formula & space group & case & functional & remark & result \\
\hline
aqueous-phase conversion of [Al(H$_{2}$O)$_{6}$]³⁺ to [AlBr(H$_{2}$O)$_{5}$]²⁺ by coordination of Br⁻ and loss of H$_{2}$O & - & - & ωB97M-V/SMD//B3LYP-D4 with 12 explicit outer waters & this method missed its lab check; the method's mean absolute error on like measurements is 1.8 log units & log10 of the binding constant at 25 °C -6.9; standard Gibbs energy of reaction at 25 °C 39.4 kJ/mol \\
MgCl$_{2}$ bulk phase & R-3m & etch reaction MgCl2(s) + 2 NH3(g) → MgCl2(NH3)2(g) & ωB97M-V//r2SCAN+rVV10 & only r2SCAN+rVV10 has a lab check's verdict & overall reaction energy per atom removed 0.34 eV \\
isolated Si⁰–Rb⁰ atom pair & - & energetically lowest electronic state obtained & scalar-relativistic r2SCAN & - & highest occupied orbital energy (1.8 Å apart) -2.83 eV; highest occupied orbital energy (2 Å apart) -2.74 eV; highest occupied orbital energy (2.2 Å apart) -2.89 eV; highest occupied orbital energy (2.4 Å apart) -3.10 eV; highest occupied orbital energy (2.6 Å apart) -3.27 eV \\
Ge (germanium) & - & substitutional Ru (Ru$_{\mathrm{Ge}}$), charge-neutral & PBEsol (partly with r2SCAN force constants) + T-matrix and Boltzmann transport & the same calculation in r2SCAN missed its lab check; from a small supercell, whose images affect the defect strongly; the host's gap nearly or wholly closes in this functional; sensitive to a small gap between the defect's levels & lattice thermal conductivity at 300 K (1e17 defects/cm³) 49.9 W/(m K); lattice thermal conductivity at 300 K (1e18 defects/cm³) 49.7 W/(m K); lattice thermal conductivity at 300 K (1e19 defects/cm³) 47.7 W/(m K); lattice thermal conductivity at 300 K (1e20 defects/cm³) 38.1 W/(m K); lattice thermal conductivity at 300 K (1e21 defects/cm³) 21.2 W/(m K) \\
monoclinic (P21/c) Hf0.5Zr0.5O2 with Si on 6.25% of the cation sites & - & clamped to the polar phase's (001) plane at -3% biaxial strain, in its own lowest orientation, one quasi-random Hf15Zr15Si2O64 cell & r2SCAN & not checked against measurements; the monoclinic phase is strongly distorted & calculated band gap (counting any defect levels) 4.63 eV \\
gaseous RuOCl2 & - & name: dichlorooxoruthenium & ωB97M-V without VV10//ωB97X-D3(BJ) & not checked against measurements; a ground state's spin is unsure & mean static electronic polarizability 10.4 Å³ \\
tetragonal (P4mm) KNbO$_{3}$(001) sandwiched between short-circuited Ir(001) electrodes & - & 17 cation planes thick, ending in KO, fcc Ir strained to fit the film, abrupt single-domain model, at the interface that the polarization points away from & r2SCAN+rVV10 & not checked against measurements & areal density of contacts from the film's O to the electrode's Ir 6.3 per nm²; shortest length of contacts from the film's O to the electrode's Ir 1.99 Å; mean length of contacts from the film's O to the electrode's Ir 1.99 Å; areal density of contacts from the film's K to the electrode's Ir 31.7 per nm²; shortest length of contacts from the film's K to the electrode's Ir 2.72 Å; mean length of contacts from the film's K to the electrode's Ir 3.52 Å \\
Al$_{2}$O$_{3}$ (amorphous) & - & reaction Al-O + CH3OH → Al-OCH3 + H-O of one molecule with one Al-O bond, at one representative 1.81 Å Al–O bond, attacked Al coordinated by 4 O, leaving O by 4 Al at 105°, 106° and 109° to that bond & rev-vdW-DF2 on r2SCAN+rVV10 geometries & barely checked against measurements; a learned potential made the glass; other bonds change too; probably about 0.2 eV too low, to judge by coupled cluster on molecules; the search is unsure in glasses with a metal; includes a lasting rearrangement of the glass; a higher saddle may lie on the way & transition-state energy (relative to the free gas and the empty glass) 4.95 eV \\
amorphous Si$_{3}$N$_{4}$ surface with 4.3 NH$_{2}$ nm⁻² and 4.3 NH nm⁻² & - & SiH2I2 adsorbed, supercell area of 1.16 nm² & HSE06-D3(BJ)//r2SCAN+rVV10 & not checked against measurements; one patch of a glass that a learned potential made; the adsorbed molecule has a nearly broken bond; the slab has a lower form & molecular adsorption energy (negative if bound) -1.35 eV \\
dissociation of gaseous HfF(OH)$_{2}$ into HfF(OH) and OH & - & - & B2GP-PLYP-D3(BJ)//ωB97X-D3(BJ) & not checked against measurements & bond dissociation energy at 0 K 5.49 eV \\
gaseous SiHFBrI⁺ & - & doublet, cation of: bromofluoroiodosilane & ωB97X-D3(BJ) & - & Br-Si-I angle 84 degrees; F-Si-H angle 114 degrees; F-Si-I angle 110 degrees; H-Si-I angle 114 degrees \\
tetragonal (P42/nmc) HfO2 with Y on 12.5% of the cation sites and compensating vacancies on 3.12% of the O sites & - & stress-free, one quasi-random Hf28Y4O62 cell & r2SCAN+rVV10 & not checked against measurements; the tetragonal cell is distorted, and is tetragonal only on average & calculated band gap (counting any defect levels) 4.85 eV \\